Simulation summary

formula; theory; Ti-C distance in the transition state (breaking bond) [Å]; magnitude of the transition state's imaginary frequency (rigid slab) [cm-1]; net Bader charge on the adsorbate in the transition state [e]; zero-point correction to the forward barrier [eV]
reaction Ti(cyclo[CCHCHCHCH])(Cp)* → Ti(Cp)* + cyclo[CCHCHCHCH]* on N/Ti-terminated TiN(100); rev-vdW-DF2; 3.50; 98; -0.52; -0.11